In-doped Σ9 (114)[1-10] symmetric tilt grain boundary in bcc Mo, one segregated atom for every 0.84 nm² of boundary / PBEsol (remark: only its sign in r2SCAN was checked against measurements) / Rice-Wang change in the work of separation per solute atom (negative if embrittling) (solute at its most stable site on either fracture surface) -1.36 eV
tantalum at the Σ9 (221)[1-10] symmetric tilt grain boundary in fcc copper, one segregated atom for every 0.77 nm² of boundary / RPBE (remark: only its sign in r2SCAN was checked against measurements) / Rice-Wang change in the work of separation per solute atom (negative if embrittling) (solute left where the cleavage finds it) 0.83 eV
copper impurity at the (20-21)[1-210] symmetric tilt boundary in hexagonal close-packed ruthenium, one segregated atom for every 0.72 nm² of boundary / r2SCAN (remark: only its sign was checked against measurements; the host has moments that may be an artifact) / Rice-Wang change in the work of separation per solute atom (negative if embrittling) (solute left where the cleavage finds it) -0.56 eV / change in the work of separation per area (solute left where the cleavage finds it) -0.13 J/m²
B at the Σ3 (112)[1-10] symmetric tilt grain boundary in fcc Rh, one solute atom per 0.71 nm² / PBEsol (remark: only its sign in r2SCAN was checked against measurements) / Rice-Wang change in the work of separation per solute atom (negative if embrittling) (solute at its most stable site on either fracture surface) 0.26 eV